formula, symmetry, case, functional, remark, unpaired electrons (charge +2), unpaired electrons (charge +1), unpaired electrons (charge 0)
Al2O3, Pbcn, "O vacancy, site 4c at 0 0.95 0.25", r2SCAN with HSE06 band edges, further charges may be stable, 0.00, 1, 0.00